Calculated properties

Calculations on Hf0.5Zr0.5O2, tetragonal, S.G. P42/nmc, 25% of cation sites occupied by Ge (stress-free, one quasi-random Hf12Zr12Ge8O64 cell) with LDA (remark: not checked against measurements; the tetragonal cell is distorted, and is tetragonal only on average) yield a shortest edge of the pseudocubic cell of 4.932 Å, a middle edge of the pseudocubic cell of 4.970 Å and a longest edge of the pseudocubic cell of 5.180 Å. Calculations on monoclinic (P21/c) Hf0.5Zr0.5O2 with Al on 12.5% of the cation sites and compensating vacancies on 3.12% of the O sites (clamped to the polar phase's (001) plane at +2% biaxial strain, in its own lowest orientation, one quasi-random Hf14Zr14Al4O62 cell) with r2SCAN+rVV10 (remark: not checked against measurements) yield a shortest edge of the pseudocubic cell of 5.070 Å, a middle edge of the pseudocubic cell of 5.096 Å and a longest edge of the pseudocubic cell of 5.333 Å.